Relaxed structures from a DFT study of MoO2F2 adsorbed on Mo(110) precovered with 3.6 C2H5 per nm²

They can include metastable forms and reference structures, such as a clean host or a free molecule. Learned potentials proposed many of the starting structures, and made any amorphous part.

A slab (C8F2H20Mo65O2), relaxed in rev-vdW-DF2 with the first 32 atoms held:
97
Lattice="10.9074 0 0 -3.6358 10.2836 0 0 0 22.5" pbc="T T F"
Mo 0 0 6
Mo 2.727 0 6
Mo 5.454 0 6
Mo 8.181 0 6
Mo -0.909 2.571 6
Mo 1.818 2.571 6
Mo 4.545 2.571 6
Mo 7.272 2.571 6
Mo -1.818 5.142 6
Mo 0.909 5.142 6
Mo 3.636 5.142 6
Mo 6.363 5.142 6
Mo -2.727 7.713 6
Mo 0 7.713 6
Mo 2.727 7.713 6
Mo 5.454 7.713 6
Mo 0.909 1.285 8.226
Mo 3.636 1.285 8.226
Mo 6.363 1.285 8.226
Mo 9.089 1.285 8.226
Mo 0 3.856 8.226
Mo 2.727 3.856 8.226
Mo 5.454 3.856 8.226
Mo 8.181 3.856 8.226
Mo -0.909 6.427 8.226
Mo 1.818 6.427 8.226
Mo 4.545 6.427 8.226
Mo 7.272 6.427 8.226
Mo -1.818 8.998 8.226
Mo 0.909 8.998 8.226
Mo 3.636 8.998 8.226
Mo 6.363 8.998 8.226
Mo -0.882 2.615 10.401
Mo 7.263 2.576 10.448
Mo -2.724 7.702 10.443
Mo 0.007 0.007 10.451
Mo 2.73 0.003 10.457
Mo 5.453 0.021 10.485
Mo 1.834 2.574 10.475
Mo 4.561 2.56 10.464
Mo 3.64 5.138 10.478
Mo 6.365 5.129 10.455
Mo -1.809 5.154 10.48
Mo 0.9 5.161 10.496
Mo -0.007 7.712 10.488
Mo 2.71 7.704 10.455
Mo 5.456 7.719 10.491
Mo 4.532 10.265 10.463
Mo 0.888 1.298 12.579
Mo 9.119 1.309 12.562
Mo 2.716 3.853 12.565
Mo 8.215 3.861 12.582
Mo 4.511 6.42 12.558
Mo 7.255 6.403 12.639
Mo 0.894 8.934 12.556
Mo -1.888 9.009 12.637
Mo 3.553 1.256 12.727
Mo 6.293 1.29 12.677
Mo -0.004 3.836 12.69
Mo 5.485 3.857 12.719
Mo -0.958 6.438 12.696
Mo 1.833 6.438 12.704
Mo 6.392 8.943 12.705
Mo 3.672 9.042 12.684
O 6.54 0.01 14.282
O 5.104 8.718 14.284
C 2.041 0.419 14.404
C 5.735 5.611 14.387
C -1.296 4.484 14.458
C 0.786 7.439 14.478
H 4.258 1.019 14.618
H 5.888 3.321 14.634
H 0.675 3.372 14.595
H 2.497 5.965 14.635
H 6.71 6.156 14.637
H -1.777 9.596 14.639
Mo 8.439 0.352 14.708
H 8.614 4.003 14.688
H 0.834 8.546 14.686
H 1.125 0.888 14.841
H -1.415 5.53 14.827
H 4.968 6.317 14.791
H -0.216 7.152 14.864
C 3.269 0.874 15.196
C -0.219 3.738 15.234
C 5.687 4.314 15.196
C 1.903 6.742 15.248
H 2.66 7.45 15.611
H 3.088 1.821 15.721
H -0.605 2.823 15.703
H 4.721 4.185 15.703
F 7.848 1.844 15.795
H 3.594 0.112 15.924
F 9.995 0.295 15.851
H 6.502 4.248 15.934
H 0.269 4.379 15.982
H 1.519 6.138 16.084

A slab (C8F2H20Mo65O2), relaxed in rev-vdW-DF2 with the first 32 atoms held:
97
Lattice="10.9074 0 0 -3.6358 10.2836 0 0 0 22.5" pbc="T T F"
Mo 0 0 6
Mo 2.727 0 6
Mo 5.454 0 6
Mo 8.181 0 6
Mo -0.909 2.571 6
Mo 1.818 2.571 6
Mo 4.545 2.571 6
Mo 7.272 2.571 6
Mo -1.818 5.142 6
Mo 0.909 5.142 6
Mo 3.636 5.142 6
Mo 6.363 5.142 6
Mo -2.727 7.713 6
Mo 0 7.713 6
Mo 2.727 7.713 6
Mo 5.454 7.713 6
Mo 0.909 1.285 8.226
Mo 3.636 1.285 8.226
Mo 6.363 1.285 8.226
Mo 9.089 1.285 8.226
Mo 0 3.856 8.226
Mo 2.727 3.856 8.226
Mo 5.454 3.856 8.226
Mo 8.181 3.856 8.226
Mo -0.909 6.427 8.226
Mo 1.818 6.427 8.226
Mo 4.545 6.427 8.226
Mo 7.272 6.427 8.226
Mo -1.818 8.998 8.226
Mo 0.909 8.998 8.226
Mo 3.636 8.998 8.226
Mo 6.363 8.998 8.226
Mo 7.268 2.552 10.448
Mo 6.368 5.149 10.446
Mo 9.082 5.15 10.439
Mo 5.478 7.753 10.416
Mo 0.002 0.007 10.515
Mo 1.82 2.546 10.466
Mo 4.534 2.579 10.48
Mo 9.993 2.57 10.474
Mo 3.632 5.136 10.46
Mo 0.896 5.172 10.457
Mo -2.724 7.719 10.474
Mo 0.002 7.719 10.484
Mo 2.723 7.715 10.456
Mo -0.896 10.281 10.481
Mo 1.806 10.272 10.481
Mo 4.557 10.28 10.46
Mo -0.053 3.821 12.54
Mo 6.422 1.295 12.566
Mo 2.693 3.904 12.608
Mo 8.104 3.872 12.621
Mo 4.562 6.396 12.592
Mo 7.235 6.448 12.582
Mo 3.665 9.024 12.587
Mo -1.776 9.077 12.614
Mo 0.889 1.328 12.678
Mo 3.662 1.348 12.709
Mo 9.069 1.292 12.709
Mo 5.487 3.788 12.679
Mo -0.981 6.359 12.684
Mo 1.737 6.397 12.666
Mo 0.932 9.005 12.715
Mo 6.359 8.98 12.701
O 4.028 3.17 14.049
O 1.957 5.073 14.276
C -0.24 2.341 14.422
C 8.375 5.564 14.388
C 5.062 9.614 14.472
C -0.198 9.765 14.499
H -0.209 3.447 14.645
H 8.191 4.465 14.64
H -0.337 6.204 14.626
H 1.672 8.473 14.554
H 7.028 8.496 14.605
Mo 3.871 5.194 14.68
H 4.059 9.134 14.687
H 3.416 0.549 14.826
H 1.297 0.779 14.764
H 9.635 2.071 14.766
H 7.444 6.039 14.797
H -1.209 9.351 14.777
H 8.574 0.368 14.856
C -1.326 6.047 15.194
C 6.134 8.859 15.245
C 0.911 9.029 15.233
C 0.816 1.655 15.288
H 1.62 2.344 15.576
H -1.539 7 15.699
H 5.738 7.942 15.702
F 5.382 4.804 15.809
F 3.534 6.735 15.797
H 1.551 9.711 15.808
H -1.005 5.307 15.946
H 0.553 8.215 15.877
H 6.623 9.49 16.001
H 0.379 1.199 16.192

A slab (C8F2H20Mo65O2), relaxed in rev-vdW-DF2 with the first 32 atoms held:
97
Lattice="10.9074 0 0 -3.6358 10.2836 0 0 0 22.5" pbc="T T F"
Mo 0 0 6
Mo 2.727 0 6
Mo 5.454 0 6
Mo 8.181 0 6
Mo -0.909 2.571 6
Mo 1.818 2.571 6
Mo 4.545 2.571 6
Mo 7.272 2.571 6
Mo -1.818 5.142 6
Mo 0.909 5.142 6
Mo 3.636 5.142 6
Mo 6.363 5.142 6
Mo -2.727 7.713 6
Mo 0 7.713 6
Mo 2.727 7.713 6
Mo 5.454 7.713 6
Mo 0.909 1.285 8.226
Mo 3.636 1.285 8.226
Mo 6.363 1.285 8.226
Mo 9.089 1.285 8.226
Mo 0 3.856 8.226
Mo 2.727 3.856 8.226
Mo 5.454 3.856 8.226
Mo 8.181 3.856 8.226
Mo -0.909 6.427 8.226
Mo 1.818 6.427 8.226
Mo 4.545 6.427 8.226
Mo 7.272 6.427 8.226
Mo -1.818 8.998 8.226
Mo 0.909 8.998 8.226
Mo 3.636 8.998 8.226
Mo 6.363 8.998 8.226
Mo -0.89 2.588 10.432
Mo -0.004 0.01 10.477
Mo 5.449 0.007 10.47
Mo 8.179 0.002 10.471
Mo 1.812 2.577 10.46
Mo 4.53 2.562 10.45
Mo 7.283 2.576 10.469
Mo -1.816 5.148 10.478
Mo 3.641 5.136 10.461
Mo 6.36 5.148 10.474
Mo 0.921 5.151 10.469
Mo -0.013 7.721 10.47
Mo 2.706 7.689 10.454
Mo 5.484 7.707 10.468
Mo 8.165 7.725 10.454
Mo -0.902 10.265 10.471
Mo -0.93 6.426 12.542
Mo 3.61 8.984 12.528
Mo 0.943 1.284 12.589
Mo 3.561 1.388 12.622
Mo 5.523 3.845 12.639
Mo 8.195 3.84 12.605
Mo 2.811 3.899 12.617
Mo 6.3 1.305 12.668
Mo -0.037 3.808 12.676
Mo 7.324 6.335 12.746
Mo 1.778 6.424 12.67
Mo 4.524 6.465 12.682
Mo 6.4 8.923 12.667
Mo -1.833 9.049 12.671
Mo 0.869 9.032 12.728
Mo 9.04 1.264 12.755
O 4.92 8.245 14.009
O 2.444 9.941 13.979
C -0.169 2.191 14.352
C 7 4.657 14.428
C 2.99 5.538 14.408
H -0.143 4.459 14.636
H 1.134 6.811 14.606
H 6.972 6.96 14.643
C -0.38 9.374 14.615
H 0.61 1.443 14.701
H 9.773 1.68 14.664
H 6.019 4.117 14.665
H 2.931 4.451 14.719
H 4.042 5.817 14.7
H -1.499 9.146 14.709
Mo 4.394 10.162 14.668
H 3.224 1.33 14.797
H 7.761 3.943 14.839
C -0.051 3.458 15.197
C 7.042 5.964 15.223
C 2.017 6.391 15.214
H 0.052 8.542 15.205
C 3.502 0.4 15.372
H 4.554 0.504 15.668
H 0.919 3.503 15.711
H 2.509 7.271 15.65
H 7.969 6.058 15.804
F 7.3 1.197 15.872
H -0.866 3.524 15.936
H 6.176 6.066 15.896
F 5.889 9.998 15.872
H 1.503 5.823 16.005
H 2.87 0.484 16.275

A slab (C8F2H20Mo65O2), relaxed in rev-vdW-DF2 with the first 32 atoms held:
97
Lattice="10.9074 0 0 -3.6358 10.2836 0 0 0 22.5" pbc="T T F"
Mo 0 0 6
Mo 2.727 0 6
Mo 5.454 0 6
Mo 8.181 0 6
Mo -0.909 2.571 6
Mo 1.818 2.571 6
Mo 4.545 2.571 6
Mo 7.272 2.571 6
Mo -1.818 5.142 6
Mo 0.909 5.142 6
Mo 3.636 5.142 6
Mo 6.363 5.142 6
Mo -2.727 7.713 6
Mo 0 7.713 6
Mo 2.727 7.713 6
Mo 5.454 7.713 6
Mo 0.909 1.285 8.226
Mo 3.636 1.285 8.226
Mo 6.363 1.285 8.226
Mo 9.089 1.285 8.226
Mo 0 3.856 8.226
Mo 2.727 3.856 8.226
Mo 5.454 3.856 8.226
Mo 8.181 3.856 8.226
Mo -0.909 6.427 8.226
Mo 1.818 6.427 8.226
Mo 4.545 6.427 8.226
Mo 7.272 6.427 8.226
Mo -1.818 8.998 8.226
Mo 0.909 8.998 8.226
Mo 3.636 8.998 8.226
Mo 6.363 8.998 8.226
Mo 2.72 0.005 10.443
Mo -0.882 2.617 10.404
Mo 7.272 2.575 10.443
Mo 0.001 0.01 10.457
Mo 5.456 0.021 10.468
Mo 1.822 2.574 10.473
Mo 4.548 2.572 10.476
Mo -1.804 5.146 10.464
Mo 3.64 5.144 10.48
Mo 6.357 5.128 10.458
Mo 0.91 5.153 10.514
Mo -0.006 7.714 10.477
Mo 2.721 7.7 10.468
Mo 5.443 7.733 10.476
Mo 8.168 7.698 10.455
Mo 4.537 10.267 10.466
Mo 0.878 8.964 12.544
Mo 0.88 1.312 12.584
Mo 9.117 1.318 12.563
Mo 2.75 3.904 12.613
Mo 8.198 3.916 12.578
Mo 4.534 6.387 12.588
Mo 7.272 6.452 12.573
Mo -1.893 9.018 12.619
Mo 3.558 1.22 12.691
Mo 6.283 1.258 12.658
Mo 0.009 3.849 12.698
Mo 5.487 3.822 12.704
Mo -0.942 6.439 12.707
Mo 1.785 6.49 12.694
Mo 6.373 8.932 12.722
Mo 3.668 9.037 12.693
O 6.533 0.006 14.286
O 5.066 8.722 14.296
C 2.028 0.428 14.391
C 4.356 4.668 14.448
C 0.691 7.516 14.442
C -1.298 4.521 14.451
H 4.227 1.066 14.625
H 6.198 3.328 14.552
H 0.664 3.394 14.612
H -1.786 9.609 14.634
Mo 8.43 0.365 14.71
H 8.604 4.05 14.676
H 3.34 4.279 14.746
H 4.365 5.752 14.737
H 2.268 5.975 14.713
H 0.734 8.624 14.654
H 1.102 0.897 14.814
H -1.419 5.566 14.823
H -0.332 7.246 14.8
C 3.24 0.906 15.195
C -0.231 3.774 15.24
C 5.447 3.929 15.205
C 1.766 6.825 15.271
H 2.564 7.516 15.575
H 3.029 1.857 15.705
H -0.625 2.866 15.714
F 7.83 1.854 15.794
H 6.106 4.611 15.76
H 3.563 0.162 15.941
F 9.984 0.306 15.852
H 5.068 3.146 15.875
H 0.258 4.418 15.986
H 1.352 6.319 16.158

A slab (C8F2H20Mo65O2), relaxed in rev-vdW-DF2 with the first 32 atoms held:
97
Lattice="10.9074 0 0 -3.6358 10.2836 0 0 0 22.5" pbc="T T F"
Mo 0 0 6
Mo 2.727 0 6
Mo 5.454 0 6
Mo 8.181 0 6
Mo -0.909 2.571 6
Mo 1.818 2.571 6
Mo 4.545 2.571 6
Mo 7.272 2.571 6
Mo -1.818 5.142 6
Mo 0.909 5.142 6
Mo 3.636 5.142 6
Mo 6.363 5.142 6
Mo -2.727 7.713 6
Mo 0 7.713 6
Mo 2.727 7.713 6
Mo 5.454 7.713 6
Mo 0.909 1.285 8.226
Mo 3.636 1.285 8.226
Mo 6.363 1.285 8.226
Mo 9.089 1.285 8.226
Mo 0 3.856 8.226
Mo 2.727 3.856 8.226
Mo 5.454 3.856 8.226
Mo 8.181 3.856 8.226
Mo -0.909 6.427 8.226
Mo 1.818 6.427 8.226
Mo 4.545 6.427 8.226
Mo 7.272 6.427 8.226
Mo -1.818 8.998 8.226
Mo 0.909 8.998 8.226
Mo 3.636 8.998 8.226
Mo 6.363 8.998 8.226
Mo 0.021 0.005 10.441
Mo -0.909 2.584 10.447
Mo -1.79 5.15 10.45
Mo 6.333 5.116 10.409
Mo 1.819 2.574 10.463
Mo 4.542 2.56 10.459
Mo 7.272 2.56 10.453
Mo 0.919 5.15 10.489
Mo 3.616 5.131 10.451
Mo -0.001 7.725 10.52
Mo 2.733 7.698 10.526
Mo 5.459 7.696 10.455
Mo -2.733 7.752 10.453
Mo -0.883 10.277 10.467
Mo 1.808 10.283 10.489
Mo 4.531 10.268 10.471
Mo 0.939 1.325 12.542
Mo 3.582 1.285 12.639
Mo 9.123 1.338 12.607
Mo 5.456 3.841 12.567
Mo 8.157 3.822 12.627
Mo 2.804 3.862 12.622
Mo 7.288 6.325 12.571
Mo -0.928 6.404 12.594
Mo 3.631 9.045 12.631
Mo 6.357 9.075 12.643
Mo 6.43 1.302 12.685
Mo -0.058 3.825 12.688
Mo 1.824 6.374 12.706
Mo 4.596 6.425 12.713
Mo 0.897 9.034 12.712
Mo -1.885 8.991 12.757
O 4.964 8.135 13.994
O 7.561 9.149 14.339
C -0.26 2.073 14.366
C 6.642 3.12 14.392
C 3.005 5.436 14.422
C -0.234 9.957 14.466
H 9.698 1.488 14.618
H 3.41 0.79 14.695
H 6.754 0.857 14.706
H 0.546 1.381 14.732
H 7.596 3.688 14.653
H -0.377 4.345 14.665
H 2.987 4.327 14.679
H 4.037 5.737 14.744
H 1.119 6.634 14.67
Mo 6.868 7.354 14.716
H 1.674 8.796 14.669
H 5.856 3.836 14.764
H -1.237 9.636 14.824
C 6.579 1.851 15.244
C -0.226 3.344 15.214
C 1.992 6.186 15.268
C 0.819 9.238 15.292
H 5.606 1.766 15.747
H 0.727 3.433 15.753
F 8.403 6.937 15.8
H 2.458 7.025 15.8
H 0.382 8.4 15.85
H -1.058 3.385 15.936
F 5.792 6.278 15.901
H 7.38 1.827 16.001
H 1.469 5.54 15.987
H 1.357 9.905 15.982
